Relaxed structures from a DFT study of interstitial H near the interface of nitrided SiO2 on 4H-SiC(11-20)

They can include metastable forms and reference structures, such as a clean host or a free molecule. Learned potentials proposed many of the starting structures, and made any amorphous part.

A periodic cell (C68H5N12O60Si107, charge -1), relaxed in r2SCAN:
252
Lattice="10.6618 0 0 0 10.0772 0 0.2082 1.0451 27.3764" pbc="T T T"
C 2.723 2.135 0.549
Si 2.635 0.174 0.594
Si 0.948 2.886 0.63
Si 8.014 0.403 0.727
Si 9.953 5.39 0.678
Si 6.197 7.819 0.705
C 6.301 9.692 0.691
Si 6.267 2.857 0.772
N 0.879 4.649 0.84
Si 4.588 5.29 0.766
Si 0.934 7.846 0.767
N 1.004 9.61 0.838
N 7.854 2.154 0.894
N 6.213 4.611 0.877
N 4.622 7.043 0.889
N 10.007 7.142 0.886
C 0.041 2.133 2.12
C 8.934 4.673 2.11
C 7.204 7.176 2.139
C 3.618 9.664 2.116
C 8.962 9.705 2.15
Si 0.075 0.244 2.165
Si 5.375 0.269 2.193
C 5.347 2.152 2.23
Si 3.583 2.751 2.196
Si 8.911 2.782 2.168
C 3.584 4.648 2.204
Si 1.82 5.278 2.197
Si 7.163 5.288 2.185
C 1.874 7.159 2.209
Si 3.646 7.758 2.2
Si 8.979 7.804 2.175
Si 2.718 0.226 3.706
Si 8.068 0.255 3.731
C 2.693 2.125 3.714
C 8.063 2.158 3.738
Si 0.918 2.76 3.718
C 0.936 4.652 3.736
C 6.286 4.667 3.738
Si 9.822 5.289 3.72
C 9.83 7.19 3.737
Si 6.297 7.805 3.726
C 0.937 9.694 3.729
C 6.285 9.698 3.716
Si 6.269 2.774 3.755
Si 4.495 5.281 3.755
C 4.516 7.182 3.751
Si 0.957 7.8 3.75
Si 0.058 0.248 5.278
Si 5.392 0.248 5.266
C 0.048 2.142 5.264
C 5.38 2.142 5.274
Si 3.598 2.763 5.272
Si 8.937 2.771 5.284
C 3.606 4.651 5.274
C 8.94 4.66 5.259
Si 1.83 5.278 5.282
Si 7.162 5.29 5.276
C 1.841 7.178 5.277
C 7.175 7.185 5.26
Si 3.62 7.804 5.283
Si 8.948 7.807 5.279
C 3.612 9.694 5.252
C 8.943 9.696 5.267
C 2.715 2.147 6.81
C 8.045 2.146 6.816
Si 0.941 2.77 6.813
Si 6.266 2.773 6.819
C 0.947 4.656 6.814
C 6.273 4.66 6.794
Si 4.494 5.282 6.83
Si 9.838 5.288 6.811
C 4.503 7.182 6.811
C 9.836 7.183 6.808
Si 0.949 7.804 6.818
Si 6.278 7.803 6.807
C 0.945 9.695 6.815
C 6.275 9.693 6.8
Si 2.72 10.332 6.808
Si 8.051 10.329 6.814
C 5.372 2.138 8.338
C 10.711 2.143 8.349
C 8.948 4.657 8.335
Si 7.171 5.271 8.332
C 1.837 7.182 8.343
C 7.169 7.176 8.332
Si 3.61 7.81 8.348
Si 8.942 7.802 8.348
C 3.603 9.7 8.341
C 8.942 9.693 8.347
Si 5.38 10.33 8.338
Si 3.606 2.789 8.364
Si 8.933 2.772 8.362
C 3.622 4.669 8.364
Si 1.848 5.284 8.363
Si 10.717 10.327 8.364
C 6.304 4.616 9.823
C 2.704 2.14 9.9
C 8.046 2.137 9.9
Si 0.931 2.772 9.899
Si 6.271 2.767 9.867
C 0.928 4.657 9.886
Si 9.813 5.28 9.893
C 4.5 7.209 9.877
C 9.839 7.179 9.875
Si 0.952 7.798 9.883
Si 6.282 7.813 9.875
C 0.944 9.691 9.911
C 6.276 9.703 9.867
Si 2.715 10.334 9.89
Si 8.057 10.329 9.892
Si 4.562 5.314 9.979
C 10.699 2.141 11.435
C 5.375 2.163 11.414
Si 8.911 2.778 11.448
C 3.533 4.603 11.408
C 8.902 4.663 11.423
Si 1.811 5.261 11.434
Si 7.034 5.32 11.408
C 1.843 7.179 11.411
C 7.191 7.214 11.398
Si 3.623 7.837 11.417
Si 8.967 7.811 11.411
C 3.598 9.725 11.441
C 8.947 9.703 11.431
Si 5.394 10.344 11.399
Si 3.571 2.761 11.459
Si 10.716 10.323 11.463
Si 4.807 5.473 12.435
Si 9.806 5.289 12.939
Si 6.324 7.836 12.941
C 6.298 9.72 12.941
C 8.019 2.132 13.029
Si 0.874 2.728 13.007
Si 6.245 2.771 12.985
C 0.898 4.628 12.986
C 4.556 7.227 12.975
C 9.876 7.178 12.958
Si 0.985 7.787 12.967
Si 2.699 10.329 13.005
Si 8.074 10.318 12.99
C 2.647 2.137 13.061
C 6.327 4.608 13.054
C 0.944 9.678 13.075
N 1.995 7.095 14.243
N 10.56 2.012 14.33
N 5.205 2.127 14.256
N 7.293 7.152 14.264
N 8.996 9.592 14.34
Si 1.786 5.365 14.436
Si 3.584 7.784 14.447
Si 8.905 7.83 14.42
Si 5.344 10.449 14.362
Si 3.607 2.799 14.513
Si 8.969 2.778 14.525
C 8.969 4.682 14.546
Si 7.22 5.381 14.456
C 3.652 9.655 14.481
Si 10.584 10.335 14.549
N 3.315 4.531 14.554
H 3.89 4.968 15.267
H 3.143 10.014 15.385
O 6.345 10.123 15.587
H 8.389 2.282 15.796
O 6.443 4.967 15.831
O 0.829 5.21 15.77
O 9.572 7.141 15.763
Si 9.897 5.53 15.918
O 4.182 7.223 15.875
O 3.246 2.345 16.084
O 0.428 9.894 16.077
O 4.184 4.595 17.157
Si 6.362 9.985 17.159
Si 5.762 5.016 17.267
O 9.442 5.082 17.418
Si 4.604 7.547 17.4
Si 3.359 3.225 17.451
O 5.099 9.072 17.581
O 7.739 9.307 17.605
Si 0.507 9.96 17.702
O 6.364 1.358 17.829
O 5.791 6.527 17.828
O 0.334 1.425 18.135
O 1.904 3.521 18.061
O 6.44 3.956 18.271
O 1.937 9.455 18.279
O 3.363 7.315 18.413
O 4.223 2.499 18.627
O 10.063 9.115 18.558
Si 5.838 2.538 18.763
Si 0.916 2.645 18.996
Si 9.834 5.024 18.977
Si 8.514 9.255 19.01
O 0.399 6.047 19.296
Si 2.728 8.492 19.316
O 10.306 3.542 19.418
O 7.874 8 19.805
O 8.602 5.47 19.944
O 3.956 9.253 20.042
O 8.275 10.557 19.961
O 1.772 2.147 20.273
O 6.345 2.326 20.265
O 1.775 7.895 20.487
Si 0.643 6.778 20.724
Si 8.422 6.852 20.786
Si 7.221 1.173 20.983
O 9.892 7.398 21.237
Si 4.555 9.745 21.455
O 6.139 10.122 21.451
Si 2.338 1.813 21.732
O 3.727 1.005 21.795
O 1.024 5.692 21.872
O 7.459 6.621 22.052
O 8.065 1.921 22.152
O 1.169 0.956 22.468
O 4.299 8.562 22.529
O 2.661 3.138 22.613
O 9.691 4.083 22.635
O 7.011 4.202 22.938
Si 8.333 3.256 23.043
Si 0.181 5.136 23.145
Si 6.838 5.778 23.303
O 5.301 6.29 23.562
Si 4.939 7.871 23.839
O 10.167 6.34 23.956
O 6.391 8.525 24.047
Si 1.026 10.834 24.066
Si 2.328 3.381 24.18
O 1.221 4.54 24.218
O 10.139 10.71 24.437
O 1.921 9.582 24.513
O 8.595 2.785 24.577
O 7.686 5.965 24.678
O 1.649 2.055 24.809
O 8.885 8.246 25.021
O 7.566 10.517 24.995
O 3.611 3.739 25.074
Si 9.098 6.647 25.109
O 4.009 8.216 25.13
Si 8.899 1.325 25.195
Si 7.433 8.928 25.187
Si 2.854 9.171 25.769
Si 4.046 3.994 26.611
O 9.547 6.123 26.569
O 6.912 8.4 26.612
O 3.395 10.494 26.602
O 9.17 1.305 26.778
O 5.599 3.477 26.814
H 0.415 3.623 26.767
O 4.115 5.623 26.826
O 1.884 8.37 26.784
H 5.972 11.087 27.177

A periodic cell (C68H5N12O60Si107, net moment 1 μB), relaxed in r2SCAN:
252
Lattice="10.6618 0 0 0 10.0772 0 0.2082 1.0451 27.3764" pbc="T T T"
Si 2.632 0.173 0.595
C 2.721 2.133 0.557
Si 0.946 2.883 0.632
Si 8.014 0.402 0.725
Si 9.948 5.389 0.678
Si 6.195 7.818 0.708
C 6.3 9.692 0.699
Si 6.265 2.856 0.778
N 0.873 4.646 0.849
Si 4.585 5.288 0.773
Si 0.933 7.844 0.768
N 1.002 9.608 0.847
N 7.851 2.153 0.905
N 6.209 4.608 0.893
N 4.62 7.041 0.903
N 10.007 7.139 0.896
C 0.039 2.13 2.129
C 8.931 4.67 2.12
C 7.201 7.174 2.149
C 3.615 9.662 2.125
Si 0.072 0.241 2.168
Si 5.373 0.266 2.196
C 5.345 2.149 2.241
Si 3.58 2.747 2.198
Si 8.909 2.78 2.172
C 3.58 4.644 2.216
Si 1.816 5.276 2.2
Si 7.161 5.287 2.194
C 1.871 7.156 2.217
Si 3.642 7.756 2.205
Si 8.976 7.802 2.178
C 8.959 9.703 2.156
Si 2.716 0.221 3.708
Si 8.066 0.251 3.732
C 2.691 2.121 3.723
C 8.061 2.154 3.747
Si 0.915 2.755 3.72
C 0.931 4.648 3.745
Si 9.818 5.286 3.723
C 9.827 7.187 3.747
Si 6.295 7.802 3.73
C 0.935 9.69 3.738
C 6.283 9.694 3.725
Si 6.268 2.77 3.759
C 6.281 4.664 3.755
Si 4.491 5.277 3.759
C 4.513 7.178 3.763
Si 0.954 7.797 3.752
Si 0.057 0.242 5.28
Si 5.391 0.242 5.269
C 0.047 2.136 5.274
C 5.378 2.137 5.285
Si 3.596 2.754 5.272
Si 8.935 2.764 5.286
C 3.6 4.644 5.287
C 8.935 4.654 5.271
Si 1.823 5.276 5.283
Si 7.16 5.286 5.287
C 1.837 7.173 5.286
C 7.171 7.18 5.273
Si 3.616 7.8 5.288
Si 8.946 7.803 5.283
C 3.61 9.689 5.262
C 8.942 9.692 5.275
C 2.713 2.136 6.818
C 8.045 2.14 6.826
Si 0.937 2.76 6.816
Si 6.267 2.764 6.82
C 0.938 4.648 6.821
C 6.27 4.653 6.824
Si 4.492 5.279 6.824
Si 9.826 5.283 6.815
C 4.5 7.176 6.826
C 9.832 7.177 6.819
Si 0.947 7.8 6.819
Si 6.276 7.802 6.81
C 0.943 9.689 6.825
C 6.274 9.69 6.81
Si 2.719 10.319 6.812
Si 8.051 10.323 6.816
C 7.167 7.178 8.344
Si 5.384 10.323 8.346
C 5.378 2.14 8.351
C 10.711 2.136 8.359
Si 3.601 2.761 8.363
Si 8.934 2.761 8.365
C 8.935 4.65 8.356
C 3.602 4.65 8.36
Si 1.826 5.28 8.358
Si 7.16 5.285 8.357
C 1.835 7.176 8.352
Si 3.611 7.801 8.362
Si 8.943 7.8 8.353
C 3.606 9.691 8.357
C 8.941 9.69 8.356
Si 10.717 10.32 8.369
C 2.709 2.137 9.91
C 8.042 2.139 9.908
Si 0.929 2.756 9.906
Si 6.264 2.765 9.886
C 0.935 4.645 9.895
C 6.269 4.654 9.894
Si 4.494 5.282 9.896
Si 9.82 5.277 9.897
C 4.506 7.179 9.901
C 9.835 7.173 9.887
Si 0.952 7.798 9.889
Si 6.283 7.803 9.881
C 0.943 9.688 9.921
C 6.275 9.691 9.877
Si 2.72 10.318 9.906
Si 8.053 10.322 9.896
C 5.38 2.149 11.413
C 8.919 4.644 11.444
C 3.613 4.657 11.435
Si 1.828 5.273 11.425
Si 7.146 5.288 11.433
C 1.845 7.178 11.411
C 7.174 7.185 11.411
Si 3.626 7.8 11.445
Si 8.961 7.802 11.423
C 8.938 9.695 11.439
Si 5.394 10.325 11.409
C 10.708 2.135 11.451
Si 8.922 2.749 11.46
Si 3.591 2.764 11.453
C 3.608 9.696 11.452
Si 10.716 10.315 11.475
C 6.288 9.693 12.949
C 2.674 2.139 13.036
C 8.012 2.128 13.033
Si 0.903 2.737 13.031
Si 6.243 2.773 12.969
C 0.923 4.64 12.97
C 6.26 4.662 13.01
Si 4.474 5.289 12.999
Si 9.837 5.288 12.955
C 4.548 7.172 13.01
C 9.881 7.173 12.959
Si 0.993 7.785 12.972
Si 6.311 7.799 12.967
Si 2.704 10.335 13.004
Si 8.063 10.3 13.003
C 0.947 9.674 13.077
N 5.226 2.143 14.242
N 2.014 7.105 14.233
N 10.534 1.983 14.311
N 3.49 4.626 14.322
N 7.309 7.138 14.268
N 8.995 9.576 14.345
Si 1.873 5.364 14.42
Si 8.917 7.818 14.431
Si 5.347 10.461 14.37
Si 8.957 2.772 14.536
Si 3.641 2.871 14.485
C 8.991 4.673 14.546
Si 7.23 5.38 14.459
Si 3.587 7.821 14.476
C 3.65 9.686 14.48
Si 10.585 10.304 14.559
H 1.325 3.084 15.011
H 3.141 10.041 15.386
O 6.348 10.13 15.585
H 8.382 2.279 15.807
O 6.453 4.929 15.804
O 0.901 5.228 15.75
O 9.606 7.127 15.757
Si 9.955 5.522 15.923
O 4.183 7.317 15.903
O 3.271 2.475 16.047
O 0.438 9.89 16.076
O 4.162 4.69 17.154
Si 5.747 5.056 17.234
Si 6.387 10.028 17.167
Si 3.37 3.314 17.448
O 9.514 5.062 17.412
Si 4.64 7.598 17.425
O 5.13 9.125 17.619
O 7.768 9.351 17.596
Si 0.527 9.961 17.712
O 6.394 1.421 17.787
O 5.851 6.576 17.761
O 0.377 1.433 18.118
O 1.905 3.55 18.058
O 6.43 4.01 18.252
O 1.955 9.433 18.261
O 3.429 7.334 18.462
O 4.238 2.541 18.588
O 10.078 9.128 18.564
Si 5.852 2.583 18.741
Si 0.942 2.651 19.001
Si 9.867 5.021 18.988
Si 8.527 9.274 19.013
O 0.429 6.043 19.309
Si 2.747 8.508 19.337
O 10.323 3.534 19.429
O 7.884 8.011 19.789
O 8.618 5.481 19.92
O 8.284 10.576 19.959
O 3.943 9.316 20.059
O 6.358 2.35 20.239
O 1.806 2.147 20.267
O 1.785 7.908 20.495
Si 0.658 6.787 20.735
Si 8.431 6.861 20.771
Si 7.228 1.201 20.976
O 9.899 7.405 21.226
O 6.147 10.153 21.449
Si 4.562 9.783 21.471
Si 2.347 1.831 21.742
O 3.746 1.044 21.836
O 1.035 5.711 21.891
O 7.464 6.627 22.035
O 8.073 1.947 22.143
O 1.176 0.967 22.466
O 4.308 8.587 22.531
O 2.64 3.168 22.615
O 9.694 4.107 22.646
O 7.013 4.216 22.939
Si 8.337 3.274 23.046
Si 0.187 5.156 23.16
Si 6.841 5.793 23.293
O 5.305 6.306 23.553
Si 4.943 7.884 23.836
O 10.177 6.365 23.966
O 6.396 8.536 24.051
Si 1.024 10.843 24.064
Si 2.319 3.393 24.186
O 1.216 4.555 24.243
O 10.136 10.719 24.435
O 1.913 9.588 24.519
O 8.593 2.794 24.58
O 7.689 5.984 24.669
O 1.647 2.062 24.811
O 8.888 8.261 25.045
O 7.562 10.528 25.014
O 3.608 3.741 25.08
Si 9.098 6.661 25.112
O 4.01 8.224 25.13
Si 8.899 1.335 25.195
Si 7.433 8.938 25.195
Si 2.852 9.173 25.766
Si 4.044 3.994 26.613
O 9.538 6.125 26.575
O 6.905 8.401 26.619
O 3.393 10.493 26.61
O 9.174 1.314 26.782
O 5.596 3.475 26.825
H 0.409 3.618 26.775
O 4.111 5.622 26.839
O 1.888 8.37 26.791
H 5.97 11.084 27.184

A periodic cell (C68H5N12O60Si107, charge +1), relaxed in r2SCAN:
252
Lattice="10.6618 0 0 0 10.0772 0 0.2082 1.0451 27.3764" pbc="T T T"
Si 2.629 0.171 0.589
C 2.719 2.131 0.553
Si 0.943 2.881 0.625
Si 8.011 0.4 0.72
Si 9.945 5.387 0.675
Si 6.191 7.817 0.705
C 6.298 9.69 0.698
Si 6.264 2.854 0.774
N 0.869 4.643 0.846
Si 4.583 5.287 0.763
Si 0.928 7.843 0.765
N 0.999 9.605 0.848
N 7.848 2.151 0.906
N 6.207 4.606 0.892
N 4.618 7.038 0.903
N 10.004 7.137 0.898
C 0.036 2.128 2.127
C 8.928 4.668 2.121
C 3.613 9.659 2.123
Si 0.069 0.239 2.163
Si 5.37 0.264 2.193
C 5.342 2.147 2.24
Si 3.577 2.744 2.189
Si 8.907 2.778 2.168
C 3.576 4.642 2.206
Si 1.814 5.273 2.191
Si 7.159 5.285 2.189
C 1.868 7.154 2.217
C 7.198 7.172 2.15
Si 3.639 7.754 2.199
Si 8.973 7.8 2.175
C 8.956 9.701 2.155
Si 2.714 0.218 3.7
Si 8.064 0.249 3.727
C 2.688 2.117 3.718
C 8.058 2.151 3.747
Si 0.913 2.752 3.711
C 0.927 4.644 3.74
Si 4.488 5.274 3.741
Si 9.815 5.283 3.717
C 9.824 7.184 3.748
Si 0.951 7.794 3.747
Si 6.292 7.799 3.725
C 0.933 9.686 3.737
C 6.281 9.691 3.726
Si 6.266 2.767 3.754
C 6.278 4.661 3.754
C 4.511 7.175 3.761
Si 0.055 0.239 5.274
Si 5.389 0.239 5.265
C 0.044 2.132 5.271
C 5.376 2.135 5.287
Si 3.594 2.748 5.258
Si 8.933 2.761 5.281
C 3.596 4.638 5.267
C 8.932 4.651 5.271
Si 1.819 5.272 5.27
Si 7.159 5.284 5.28
C 1.835 7.17 5.286
C 7.169 7.178 5.276
Si 3.614 7.797 5.28
Si 8.943 7.801 5.279
C 3.609 9.684 5.261
C 8.94 9.689 5.277
C 2.709 2.127 6.809
C 8.043 2.138 6.829
Si 0.933 2.754 6.805
Si 6.266 2.761 6.816
C 0.93 4.643 6.815
C 6.268 4.651 6.825
Si 4.49 5.275 6.784
Si 9.821 5.281 6.807
C 4.499 7.17 6.826
C 9.83 7.175 6.823
Si 0.944 7.796 6.814
Si 6.276 7.8 6.807
C 0.942 9.684 6.826
C 6.273 9.688 6.814
Si 2.717 10.312 6.803
Si 8.051 10.321 6.812
Si 3.598 2.747 8.34
C 3.591 4.639 8.304
Si 1.817 5.277 8.338
Si 5.386 10.32 8.345
C 5.377 2.139 8.359
C 10.707 2.132 8.356
Si 8.931 2.759 8.361
C 8.931 4.648 8.359
Si 7.161 5.285 8.352
C 1.835 7.171 8.355
C 7.167 7.178 8.353
Si 3.61 7.797 8.355
Si 8.944 7.801 8.352
C 3.61 9.681 8.356
C 8.941 9.689 8.362
Si 10.717 10.315 8.364
Si 4.491 5.277 9.789
C 2.699 2.105 9.89
C 8.041 2.142 9.917
Si 0.924 2.748 9.892
Si 6.265 2.766 9.889
C 0.926 4.642 9.89
C 6.263 4.658 9.908
Si 9.812 5.278 9.893
C 4.509 7.167 9.912
C 9.837 7.173 9.896
Si 0.954 7.794 9.887
Si 6.287 7.807 9.884
C 0.944 9.679 9.926
C 6.278 9.694 9.887
Si 2.72 10.294 9.897
Si 8.058 10.324 9.898
C 3.527 4.571 11.233
C 10.706 2.139 11.445
C 5.385 2.161 11.437
Si 3.578 2.705 11.416
Si 1.799 5.28 11.415
Si 7.147 5.313 11.442
C 1.858 7.175 11.426
C 7.174 7.201 11.432
Si 8.972 7.812 11.429
C 8.943 9.703 11.45
Si 5.409 10.327 11.419
Si 8.919 2.757 11.464
C 8.918 4.654 11.461
Si 3.636 7.785 11.457
C 3.622 9.687 11.468
Si 10.721 10.317 11.474
H 4.33 4.887 11.908
C 2.673 2.16 13.034
Si 0.892 2.73 13.011
Si 6.257 2.773 13.001
C 0.947 4.639 12.985
Si 9.853 5.301 12.967
C 9.9 7.187 12.965
Si 1.001 7.809 12.973
Si 6.361 7.84 13.001
C 6.306 9.718 12.968
Si 2.709 10.346 13.008
Si 8.087 10.318 13.021
C 8.028 2.147 13.056
C 6.308 4.681 13.079
C 4.578 7.226 13.102
C 0.959 9.693 13.081
Si 4.688 5.453 13.47
N 10.59 2.021 14.333
N 5.234 2.155 14.28
N 3.496 4.636 14.348
N 2.02 7.136 14.251
N 7.362 7.162 14.295
Si 1.869 5.407 14.42
N 9.028 9.602 14.359
Si 5.362 10.468 14.395
Si 3.645 2.85 14.478
Si 7.322 5.409 14.517
Si 8.973 7.846 14.455
Si 3.563 7.894 14.546
C 3.645 9.739 14.511
Si 9.009 2.776 14.557
C 9.039 4.682 14.576
Si 10.618 10.346 14.579
H 3.138 10.123 15.406
O 6.359 10.102 15.594
H 8.426 2.284 15.823
O 6.44 4.986 15.806
O 0.946 5.176 15.75
O 9.678 7.131 15.76
O 4.165 7.341 15.945
O 3.137 2.529 15.999
Si 10.009 5.522 15.953
O 0.464 9.904 16.085
O 4.163 4.682 17.118
Si 6.411 10.018 17.183
Si 5.74 5.062 17.257
Si 3.34 3.322 17.428
O 9.553 5.069 17.43
Si 4.635 7.613 17.478
O 5.141 9.135 17.643
O 7.786 9.329 17.596
Si 0.542 9.979 17.729
O 6.433 1.425 17.761
O 5.837 6.576 17.791
O 0.395 1.455 18.118
O 1.907 3.581 18.089
O 6.425 4.001 18.245
O 1.967 9.442 18.269
O 4.239 2.504 18.503
O 3.424 7.343 18.501
O 10.089 9.147 18.572
Si 5.848 2.564 18.72
Si 0.951 2.66 19.025
Si 9.883 5.029 19.019
Si 8.537 9.276 19.025
O 0.44 6.055 19.334
Si 2.74 8.527 19.371
O 10.331 3.539 19.456
O 7.892 8.014 19.795
O 8.619 5.489 19.923
O 8.271 10.586 19.948
O 3.942 9.338 20.074
O 6.32 2.327 20.224
O 1.828 2.139 20.27
O 1.774 7.934 20.523
Si 0.659 6.8 20.765
Si 8.429 6.865 20.787
Si 7.217 1.203 20.977
O 9.894 7.41 21.245
Si 4.565 9.788 21.494
O 6.152 10.149 21.463
Si 2.352 1.83 21.756
O 3.755 1.052 21.862
O 1.041 5.719 21.912
O 7.453 6.629 22.039
O 8.068 1.963 22.125
O 1.177 0.961 22.465
O 4.302 8.583 22.537
O 2.627 3.175 22.618
O 9.691 4.115 22.646
O 7.008 4.218 22.937
Si 8.334 3.28 23.044
Si 0.185 5.156 23.175
Si 6.833 5.792 23.298
O 5.296 6.301 23.557
Si 4.937 7.878 23.843
O 10.173 6.367 23.975
O 6.39 8.531 24.053
Si 1.018 10.836 24.064
Si 2.311 3.39 24.192
O 1.206 4.55 24.26
O 10.129 10.715 24.429
O 1.906 9.581 24.519
O 8.589 2.791 24.573
O 7.683 5.983 24.672
O 1.643 2.055 24.812
O 8.883 8.262 25.048
O 7.555 10.527 25.014
O 3.606 3.734 25.078
Si 9.09 6.662 25.115
O 4.006 8.218 25.136
Si 8.894 1.332 25.191
Si 7.428 8.937 25.194
Si 2.847 9.168 25.765
Si 4.044 3.991 26.607
O 9.528 6.122 26.579
O 6.902 8.398 26.619
O 3.389 10.488 26.61
O 9.171 1.313 26.779
O 5.595 3.471 26.825
H 0.403 3.613 26.772
O 4.111 5.619 26.831
O 1.884 8.365 26.792
H 5.967 11.082 27.183
